Simulation summary

Formula	Symmetry	Case	Method	Remark	Direct non-radiative multiphonon capture cross-section for electrons at 300 K, defect initially in charge state +1 [cm²]
rutile SnO₂	P4₂/mnm	Os_Sn center, μ_tot(q = +1) = 3 μB, μ_tot(q = 0) = 2 μB	DD-r²SCAN + one-dimensional multiphonon theory with HSE06 coupling	such values missed their lab check badly, and real capture can be far faster	1e-15